Simulation summary

Calculations on ordered AlSb$_{0.25}$As$_{0.75}$ (Pm$\bar{3}$m) with PET-OMat-S (machine-learned potential) (remark: doubtful: the cell and its end members may not have kept one structure) yield a mixing enthalpy with respect to Fm$\bar{3}$m AlAs and Fm$\bar{3}$m AlSb of 50.34 meV atom⁻¹. With PET-OMat-S (machine-learned potential), we obtain for ordered AlSb$_{0.5}$As$_{0.5}$ (P4/mmm) (remark: doubtful: the cell and its end members may not have kept one structure) a mixing enthalpy with respect to Fm$\bar{3}$m AlAs and Fm$\bar{3}$m AlSb of 60.59 meV atom⁻¹.